DFT results

NbVI6 (P-31m), +1.5% uniaxial strain along [11-20] by mBEEF => net moment 0.2 μB/atom
Fe1 Mn2 Nb1 (P4/mmm, tetragonal) by MS1 => net moment 1.1 μB/atom
Co5 Fe1 Li2 (I4/mmm, tetragonal), -1.6% uniaxial strain along [100] by r²SCAN => net moment 1.4 μB/atom
Ag3 Co3 Cu1 Ni1 (P-4m2, tetragonal) by GGA-PBEsol => net moment 0.7 μB/atom
Fe3 Ni1 Pd2 (C2/m, monoclinic), at 9 GPa by AM05 => net moment 1.6 μB/atom
MnFe2Pt2Ni5 (P4mm), -2.4% uniaxial strain along [001] by GGA-PBEsol => net moment 1.2 μB/atom
Co2Cu3Ni3 (Pm) by GGA-PBEsol => net moment 0.6 μB/atom
CuMoO4 (C2/c) by vdW-DF => net moment 0.1 μB/atom